Computed values

Crystal & System & Functional & Remark & Result \\
\hline
monoclinic hafnium oxide & tungsten at an interstitial site, net spin 1 μB at charge +3 and 0 μB at charge +2 & DD-r2SCAN & the host also self-traps holes; such barriers missed their lab check, and real ones can be far lower & Marcus activation energy for hole capture by the defect in charge state +2 2.21 eV \\
monoclinic gallium oxide & substitutional selenium impurity at the oxygen site, on the O site with 4 Ga neighbours at a mean 2.01 Å, net spin 0 μB at charge +6 and 1 μB at charge +5 & DFT-HSE06 & it has rearranged away from the named sites; one charge is never the lowest (negative U); an unsure charge correction; the host also self-traps holes; from an extrapolated curve; such barriers missed their lab check, and real ones can be far lower & Marcus activation energy for hole capture by the defect in charge state +5 0.08 eV \\